| compound | symmetry | theory | result |
|---|---|---|---|
| SrCaAsCl | R3m | AM05 | calculated smallest direct gap 1.456 eV |
| GeHfO3 | P21/m | LDA | mean electron effective mass 0.80 electron masses |